With HSE06, we obtain for OsSbP (P21/c) a computed lowest direct bandgap of 1.27 eV and a computed band gap with SOC of 1.01 eV.
With HSE06, we obtain for hexagonal ordered Sn₀.₅Ge₀.₅Te₀.₅S₀.₅ (P6₃mc, #186) a computed lowest direct bandgap of 0.63 eV and a computed band gap with SOC of 0.17 eV.
Calculations on monoclinic LuYO₄ (Cm, #8) with HSE06 yield a computed lowest direct bandgap of 5.93 eV.
With r2SCANh, we obtain for trigonal Al₂ScN₃ (P-3m1, #164) a computed lowest direct bandgap of 3.31 eV, a calculated density of 4.22 g/cc and an energy above the convex hull of competing phases of 207 meV per atom.